splitting of RuCl(CO)* into RuCl* and CO* on the aluminum-terminated (100) face of RuAl already carrying 5.6 adsorbed iodine atoms per square nanometer, supercell area of 1.07 nm² by RPBE//rev-vdW-DF2 (remark: this method puts whole depositions too far uphill; the surface itself rearranges) -> ΔE of reaction with adsorbates at infinite separation 0.95 eV
surface reaction SiClI_ads → SiCl_ads + I_ads on NiSi(111), Ni/Si termination by optB88-vdW//rev-vdW-DF2 (remark: not checked against measurements; the surface itself rearranges; a bond is so stretched that an adsorbate may be little more than its pieces) -> ΔE of reaction with adsorbates at infinite separation -0.78 eV
amorphous MoO3 with 4.1 OH per nm² (a model of molybdenum's native oxide), reaction O-H* + Ru(EtCp)2 → O-Ru(EtCp)* + EtCpH (Ru(EtCp)2 = bis(ethylcyclopentadienyl)ruthenium), 1.46 nm² cell by rev-vdW-DF2//r2SCAN+rVV10 (remark: not checked against measurements; one patch of a glass that a learned potential made) -> ΔE, separated reactants → adsorbed products -0.55 eV, overall reaction energy, separated reactants to separated products 0.59 eV, reaction energy from the separated reactants to the separated products, with the surface annealed 0.67 eV, gaseous product desorption energy 1.13 eV
H-passivated Si(100)-2×1 with each dimer atom bonded to one H, reaction [C4H9O3P]H* + MoO2Cl2 → [C4H9O3P]MoO2Cl* + HCl at a full inhibitor layer of butylphosphonic acid (bound by BuPO3H2 + H* → PC4H10O3* + H2; 5.1 per nm²), surface cell area 1.18 nm² by optB88-vdW//r2SCAN+rVV10 (remark: not checked against measurements; a chelated product may be lower) -> overall reaction energy, separated reactants to separated products 1.52 eV
dissociation of adsorbed OOH into adsorbed O₂ and H on W(110) by r2SCAN+rVV10//rev-vdW-DF2 (remark: not checked against measurements) -> ΔE of reaction with adsorbates at infinite separation 0.21 eV
amorphous SiO₂ with 4.1×10¹⁴ OH/cm², reaction O-H* + HfCl4 → O-HfCl3* + HCl at a full inhibitor layer of butyltrihydroxysilane (bound by Si(nBu)(OH)3 + H* → SiC4H11O2* + H2O; 2.8 per nm²), less one molecule per cell,, surface cell area 1.45 nm² by optB88-vdW//r2SCAN+rVV10 (remark: not checked against measurements; one patch of a glass that a learned potential made; the slab has a lower form) -> ΔE, separated reactants → adsorbed products -1.54 eV, overall reaction energy, separated reactants to separated products -1.12 eV
reaction Mo(C2H5)Cp2Cl* → MoCp2Cl* + C2H5* on Mo(110) by r2SCAN+rVV10//rev-vdW-DF2 (remark: this method puts whole depositions too far uphill) -> ΔE of reaction with adsorbates at infinite separation -0.67 eV
reaction Ru(tmm)* → Ru(CH2C(CH)CH2)* + H* on Ru(0001), tmm: trimethylenemethane by optB88-vdW//rev-vdW-DF2 (remark: this method puts whole depositions too far uphill) -> ΔE of reaction with adsorbates at infinite separation -0.44 eV